DFT results

Crystal & Symmetry & Case & Theory & Remark & Result \\
\hline
MgNi$_{5}$As$_{2}$ & C2/m & - & GGA-PBEsol & - & density of states within about 0.4 eV of the Fermi energy 0.628 states/eV per atom \\
Ru$_{5}$Co$_{7}$ & P3m1 & Ni$_\text{Ru}$ center (site 4 of 5), 20% Ni-doped & GGA-PBEsol & - & density of states within about 0.4 eV of the Fermi energy 1.186 states/eV per atom; electron spin polarization in an energy window around E$_{F}$ -16.20 %; net spin magnetic moment per cell 9.274 μB; largest local spin magnetic moment μ$_{spin}$ 1.668 μB \\
Sr$_{2}$Zn$_{4}$InAl$_{3}$ & C222 & - & BLYP & - & density of states within about 0.4 eV of the Fermi energy 0.387 states/eV per atom \\
Ag$_{2}$Cu$_{7}$ & C2/m & - & HSE & - & density of states within about 0.4 eV of the Fermi energy 0.239 states/eV per atom \\
Au$_{3}$Sn$_{3}$BiSb$_{2}$ & P1 & - & HSE & - & density of states within about 0.4 eV of the Fermi energy 0.354 states/eV per atom \\
Ti$_{5}$NbC$_{3}$N$_{3}$ & P3m1 & V$_\text{Ti}$ (q = 0) center (site 4 of 5), 48-atom supercell & HISS & - & density of states within about 0.4 eV of the Fermi energy 0.236 states/eV per atom \\
CaTi$_{2}$O$_{4}$ & Cmcm & Sb$_\text{Ca}$ center, sublattice concentration 1/6 & vdW-DF-C09 & - & density of states within about 0.4 eV of the Fermi energy 0.441 states/eV per atom \\
Ca$_{5}$Bi$_{3}$O$_{12}$ & P$\bar{6}$2m & V$_\text{Bi}$ (q = 0) center, 40-atom supercell & mBEEF & - & density of states within about 0.4 eV of the Fermi energy 0.255 states/eV per atom \\
Ti$_{3}$Ga & Pm$\bar{3}$n & H$_\text{i}$ (q = 0) center, 32-atom supercell & vdW-DF3-opt2 & - & density of states within about 0.4 eV of the Fermi energy 1.305 states/eV per atom \\
BaCa2Al & P21/m & - & r2SCAN+rVV10 & - & density of states within about 0.4 eV of the Fermi energy 0.891 states/eV per atom \\
VMoIr$_{6}$ & P$\bar{6}$m2 & - & v2-sregTM & - & density of states within about 0.4 eV of the Fermi energy 0.543 states/eV per atom \\
Sc6Si2Te3Se & P-1 & - & HSE & - & density of states within about 0.4 eV of the Fermi energy 0.300 states/eV per atom \\
TiAu4Zn3 & P4/mmm & Ni substituting for Au, 1 in 16 & HSE & - & density of states within about 0.4 eV of the Fermi energy 0.375 states/eV per atom \\
NiTe & R3m & P substituting for Te, 1 in 15 & mBEEF & - & density of states within about 0.4 eV of the Fermi energy 0.499 states/eV per atom \\
Ru2CuO6 & P42/mnm & neutral Cu-on-Ru antisite, 36-atom cell & GGA-PBEsol & - & density of states within about 0.4 eV of the Fermi energy 0.605 states/eV per atom \\
fluorite-type purple plague & - & Pb$_\text{Au}$ center, sublattice concentration 1/16 & r2SCAN+rVV10 & doubtful & density of states within about 0.4 eV of the Fermi energy 0.279 states/eV per atom \\